Calculated properties

Tl₃SbO₃ (P3̄m1) was studied in r2SCAN+rVV10, where its V/N equals 23.4 Å^3/atom.